First-principles data

transition-state theory on rev-vdW-DF2//r2SCAN+rVV10 (no better than guessing on published processes) gives the initial uptake of bis(ethylcyclopentadienyl)ruthenium after the inhibitor 1,3-dimethylimidazol-2-ylidene (100 Pa; a full layer wherever it stays) on clean TiN(100) vs. amorphous Si3N4 (4.3 NH2/nm², 4.3 NH/nm²) (precursor at 10 Pa) (remark: this method missed its lab check on sticking probabilities; first steps on ideal surfaces, not a film's selectivity; one patch of a glass that a learned potential made; the slab has a lower form; this approach missed its lab check on selectivity; uptake on Si3N4 is rough; uptake on TiN(100) is rough) a log10(rate on TiN(100) / rate on Si3N4) at 250 °C of 3.3 and a log10(rate on TiN(100) / rate on Si3N4) at 350 °C of 2.9.